First-principles data

B3LYP-D4/C-PCM predicts that the second intermediate in the aqueous cleavage of the In-O bond of In(OH)2(H2O)-OIn(OH)2(H2O) (a cluster model of In2O3) by two HF (3 further explicit waters, etchant at 1 mol/L, its parts already together, a path on which the metal first binds the new group; at this point: with the bond whole and a new group other than water on the metal) has an In–O_LG distance (LG: leaving group) of 2.183 Å.
B3LYP-D4/C-PCM predicts that the TS1 structure for attack of HF on InCl2(H2O)-OIn(OH)2(H2O) (a molecular model of In2O3) leading to In–O cleavage in water (3 further explicit waters, etchant at 1 mol/L, a path on which the metal first binds the new group; at this point: In-F forms) has an In–O_LG distance (LG: leaving group) of 2.161 Å, an imag. freq. (abs. value) of 95 cm^-1, an incipient In–F bond length of 2.675 Å and an angle θ between the incipient bond and the bond to the leaving group (LG) of 76 degrees.